First-principles data

DD-PBE0 run on Cl on O's site in amorphous InGaZnO4 of low density (5.53 g/cm³), mean over sites, Fermi level at the conduction band minimum, against ½Cl2 and ½O2 (remark: a learned potential made the glass; not checked against measurements) finished: defect formation energy E^f[X^q] for q = +1 = 2.03 eV
DFT-LDA run on Zr-alloyed anatase TiO2 with 5 Zr on the Ti sublattice per 8 formula units, single SQS, zero stress, space group P2, ideal anatase axes with a ≤ b (remark: not checked against measurements; includes local shifts around the defects) finished: polar displacement parallel to a averaged over titanium sites = 0.005 Å, b component of the average Ti polar displacement = 0.005 Å, average polar shift of Ti in the c direction = 0.000 Å, polarization estimated from nominal ionic charges = 0.1 μC/cm2